First-principles data

Formula	Space group	Case	Functional	Remark	Result
CoNiCuAl3 intermetallic	P3m1, no. 156	+1.6% (11-20) biaxial strain	DFT-PBEsol	-	λ_ep 0.212; electron MFP at 300 K 16.54 nm
MnP-type NiSi	Pnma, no. 62	-	DFT-r2SCAN	-	λ_ep 0.221; electron MFP at 300 K 14.73 nm
Cu3In intermetallic	Pm-3m, no. 221	-	DFT-PBEsol	-	λ_ep 0.312; electron MFP at 300 K 15.79 nm
Y3Zr intermetallic	Pmm2, no. 25	-	DFT-r2SCAN	-	λ_ep 0.683; electron MFP at 300 K 1.982 nm
yttrium silver germanide (Y2AgGe)	Amm2, no. 38	keeping the Y2AgSi lattice	DFT-PBEsol	-	λ_ep 0.239; electron MFP at 300 K 5.364 nm
CaIn3	Pm-3m	-	DFT-r2SCAN	-	λ_ep 0.535; electron MFP at 300 K 9.280 nm
TaAlB	Cmcm	-	DFT-PBEsol	-	λ_ep 0.393; electron MFP at 300 K 8.606 nm
strontium zinc indium germanide (SrZnInGe2)	Imm2, no. 44	-	DFT-r2SCAN	-	λ_ep 0.459; electron MFP at 300 K 8.687 nm
NiAl5 intermetallic	C2/m, no. 12	-	DFT-r2SCAN	-	λ_ep 0.350; electron MFP at 300 K 13.12 nm
rutile-type IrO2	-	-2.4% (110) biaxial strain	DFT-r2SCAN	-	λ_ep 0.171; electron MFP at 300 K 15.77 nm
WN	Cm	-	DFT-PBEsol	-	λ_ep 0.137; electron MFP at 300 K 18.14 nm
TiTaPtAl3 intermetallic	Amm2, no. 38	-	DFT-r2SCAN	-	λ_ep 0.275; electron MFP at 300 K 9.627 nm
PdTeSe	Pmn21, no. 31	-	DFT-PBEsol	-	λ_ep 0.750; electron MFP at 300 K 3.641 nm
La2AgSn3 intermetallic	Cm, no. 8	-	DFT-r2SCAN	-	λ_ep 0.459; electron MFP at 300 K 4.087 nm
PtIr intermetallic	Pmmn, no. 59	-	DFT-PBEsol	-	λ_ep 0.354; electron MFP at 300 K 7.308 nm
Li2AgSn	Fm-3m	on the lattice of Rh2AgSn	DFT-r2SCAN	doubtful: two programs disagree under PBEsol	λ_ep 0.607